Calculated properties

Compound, Case, Theory, Remark, Result
gaseous RuCl(OH), name: chloro(hydroxo)ruthenium, ωB97X-D3(BJ), -, Ru-Cl distance 2.251 Å; Ru-O distance 1.893 Å; Cl-Ru-O angle 179 degrees
gaseous RuClBr2⁺, "triplet, cation of: dibromochlororuthenium", ωB97X-D3(BJ), a ground state's spin is unsure, Ru-Cl distance 2.093 Å; Ru-Br distance (center to ligand) 2.221 Å; Br-Ru-Br angle 117 degrees; Br-Ru-Cl angle 121 degrees
the gas-phase ligand exchange RuCl4 + BH3 → RuHCl3 + BH2Cl, -, ωB97X-D3(BJ), a ground state's spin is unsure, Ru-Cl distance (reacting bond in the first reactant) 2.16 Å; Ru-Cl Mayer bond order (reacting bond in the first reactant) 1.10; Hirshfeld charge on the Ru in the first reactant 0.51 e
the gas-phase protolysis Ru(EtCp)2 + HCl → Ru(EtCp)Cl + EtCpH, EtCpH: 1-ethylcyclopentadiene, ωB97X-D3(BJ), -, Ru-Cl distance (new bond in the first product) 2.26 Å; Ru-Cl Mayer bond order (new bond in the first product) 0.87; Hirshfeld charge on the Ru in the first product 0.32 e; H-C distance (new bond in the second product) 1.11 Å; H-C Mayer bond order (new bond in the second product) 0.92
gas-phase protolysis Ru(C2H5)Cp(CO)2 + HCl → Ru(C2H5)Cl(CO)2 + CpH, -, ωB97X-D3(BJ), -, Ru-Cl distance (new bond in the first product) 2.32 Å; Ru-Cl Mayer bond order (new bond in the first product) 0.84; Hirshfeld charge on the Ru in the first product 0.35 e; H-C distance (new bond in the second product) 1.11 Å; H-C Mayer bond order (new bond in the second product) 0.92
gaseous RuCl(CO)3⁺, "singlet, cation of: tricarbonylchlororuthenium", ωB97X-D3(BJ), -, Ru-Cl distance 2.196 Å; shortest Ru-C distance (center to ligand) 1.869 Å; longest Ru-C distance (center to ligand) 1.972 Å; C-Ru-C angle 90 degrees; smallest C-Ru-Cl angle 103 degrees; largest C-Ru-Cl angle 161 degrees
transition state for the gas-phase abstraction reaction RuCl4 + SiH3 → RuCl3 + SiH3Cl, doublet path, ωB97X-D3(BJ), -, Ru-Cl distance (breaking bond) 2.17 Å; Ru-Cl Mayer bond order (breaking bond) 1.04; Si-Cl distance (forming bond) 3.10 Å; Si-Cl Mayer bond order (forming bond) 0.10
gas-phase ligand exchange RuCp2 + AlCl3 → RuCpCl + AlCpCl2, -, ωB97X-D3(BJ), -, Ru-Cl distance (new bond in the first product) 2.25 Å; Ru-Cl Mayer bond order (new bond in the first product) 0.89; Hirshfeld charge on the Ru in the first product 0.32 e; Al-C distance (new bond in the second product) 2.19 Å; Al-C Mayer bond order (new bond in the second product) 2.18; Hirshfeld charge on the Al in the second product 0.46 e
gaseous RuCl2Br⁺, "triplet, cation of: bromodichlororuthenium", ωB97X-D3(BJ), a ground state's spin is unsure, Ru-Cl distance (center to ligand) 2.091 Å; Ru-Br distance 2.219 Å; Br-Ru-Cl angle 119 degrees; Cl-Ru-Cl angle 123 degrees
product complex for the gas-phase abstraction reaction RuCl2(CO)3 + H → RuCl(CO)3 + HCl, doublet, ωB97X-D3(BJ), -, Ru-Cl distance (bond that the reaction breaks) 2.74 Å; Ru-Cl Mayer bond order (bond that the reaction breaks) 0.33; H-Cl distance (bond that the reaction forms) 1.31 Å; H-Cl Mayer bond order (bond that the reaction forms) 0.87
gas-phase ligand exchange Ru(C2H5)Cp(CO)2 + SiH2Cl2 → RuCpCl(CO)2 + SiH2ClCH2CH3, -, ωB97X-D3(BJ), -, Ru-Cl distance (new bond in the first product) 2.37 Å; Ru-Cl Mayer bond order (new bond in the first product) 0.89; Hirshfeld charge on the Ru in the first product 0.33 e; Si-C distance (new bond in the second product) 1.86 Å; Si-C Mayer bond order (new bond in the second product) 1.08; Hirshfeld charge on the Si in the second product 0.34 e